{"formula": "wurtzite AlN containing 8.33 at.% lutetium relative to total cations", "case": "(0001) film at -2% biaxial strain, one quasi-random Al44Lu4N48 cell, uniform polarization reversal through the layered hexagonal structure", "xc": "DFT (PBEsol)", "remark": "not checked against measurements", "switching barrier [meV per formula unit]": 525.4, "energy of the reversed state relative to the start, with the dopants left in place [meV per formula unit]": 0.2, "spontaneous polarization (half the charge switched along c) [μC/cm²]": 137.6}